Simulation summary

At the r2SCAN+U+rVV10 level, Tl23Cu7AuTcBr48 (P-1) (remark: the magnetic order is undecided) shows a net spin moment of 0.03 μB per atom. At the DFT-PBEsol level, Ba5Pt2Ga2O5 (I4/mmm) shows a shear modulus G of 39 GPa and an E of 103 GPa. According to DFT-r2SCAN, Cd5In2Sn5O18 (P21/m) has a shear modulus G of 77 GPa and an E of 203 GPa. At the DFT-r2SCAN level, Gd2MgO2Se2 (R-3m) shows a mean atomic volume of 18.7 A^3/atom. According to r2SCAN+U, Cu3Ta4O12 (Im-3) (remark: the magnetic order is undecided) has a net spin moment of 0.05 μB per atom. According to r2SCAN+rVV10, NaLiSiB3 (P-3m1) has a net spin moment of 0.00 μB per atom. At the a learned potential, on slabs that it relaxed and DFT didn't level, Hf3TeSe (I4mm) shows an area-weighted surface energy of the Wulff shape (MLIP-relaxed slabs, no DFT relaxation) of 0.59 J m-2, a relative area of the predominant {hkl} family on the equilibrium crystal shape (ECS), from MLIP-optimized slabs without DFT reoptimization of 71 %, a flatness of the Wulff construction from slabs optimized with a machine-learned interatomic potential and not with DFT of 4.88, an elongation of the equilibrium crystal shape from slabs relaxed with a machine-learned potential rather than DFT of 1 and an ECS sphericity from MLFF-relaxed slabs without DFT relaxation of 0.62. According to r2SCAN+rVV10, SbS (P21/c) has a shear modulus G of 6 GPa and an E of 15 GPa.